DFT results

1. Hf3Fe4In (space group C2/m): r²SCAN calculated E_gap 0.0 eV
2. Cd2ZnSeTe2 (space group Cmc21): r2SCAN+D3(BJ)-ATM formation enthalpy -0.6 eV atom⁻¹
3. LaTiPt2Zn (space group I-4m2), (100) face, 6.0 Å slab: PBEsol+DMFT calculated E_gap 0.0 eV
4. V2Mn3Ru3 (space group R3m), neutral Mn vacancy (next to 1 Mn, 7 Ru and 6 V), 32-atom cell, from the pure elements: r²SCAN (remark: doubtful) defect formation enthalpy ΔH_f 1.7 eV
5. MoSi2-type Au2Al (space group I4/mmm), Pd substituting for Al, 1 in 9: r²SCAN unit cell dimension a 3.281 Å, lattice parameter c 9.152 Å, average of the 14 shortest interatomic distances from the doping site 2.948 Å, ΔV_atom/V_atom 0.250 %
6. MnPd4Cu4, (110) film, about 11 Å thick (on the ordered crystal's own axes), with Ag for the outermost Cu: GGA-PBEsol magnetic moment 0.5 μB per atom
7. Ru4RhPt3 (space group P4mm), (110) face, 7.6 Å slab: r²SCAN surface formation energy 2.7 J m⁻²
8. NbMnPt14 (space group P4/mmm): optPBE-vdW N(E) within ~0.4 eV of E_F 1.023 states/eV per atom, spin polarisation in the vicinity of the Fermi level 8.77 %, maximum local spin moment 3.619 Bohr magnetons